- adsorbed methanol on the bare (111) surface of aluminum, adsorbed as the whole molecule, 0.91 per square nanometre: r2SCAN+rVV10 shortest bond from adsorbate O to surface Al 2.05 Å, largest change in C-O bond length on adsorption 0.029 Å, largest change in O-H bond length on adsorption 0.011 Å, largest change in C-H bond length on adsorption -0.006 Å